| formula | symmetry | case | method | remark | result |
|---|---|---|---|---|---|
| 4H-SiC | - | Ir interstitial, 4H polytype, charge 0, spin 1/2, about C1 symmetry, nucleus: Si with 3 C at 1.81 to 2.03 Å and 1 Ir at 2.14 Å, 2.87 Å from the atom with the most spin | PBEsol on HSE06 geometries | - | atomic spin population (Voronoi partitioning) 0.030 electrons |
| ferroelectric orthorhombic HfO₂ | - | substitutional W impurity at the Hf site, charge -3, spin 1/2, about C1 symmetry, nucleus: Hf with 7 O at 2.05 to 2.25 Å, 3.62 Å from the atom with the most spin | HSE06 | the electron may be partly the host's own | atomic spin population (Voronoi partitioning) 0.006 electrons; d-projected spin magnetization within the atom's PAW sphere 0.006 electrons |
| diamond cubic Si | Fd-3m | Au on Si's site next to Ga on Si's site, charge 0, spin 1, about C3v symmetry, nucleus: Si with 4 Si at 2.36 to 2.37 Å, 5.82 Å from the atom with the most spin, mean of 3 alike | DD-PBE0 on HSE06 geometries | the ground state is unsure | atomic spin population (Voronoi partitioning) 0.020 electrons |
| zinc-blende GaAs | F-43m | Si on Ga's site next to a vacancy of Ga, charge -1, spin 1/2, about C1 symmetry, nucleus: Ga with 4 As at 2.45 to 2.48 Å, 2.45 Å from the atom with the most spin | r2SCAN on HSE06 geometries | - | atomic spin population (Voronoi partitioning) 0.013 electrons |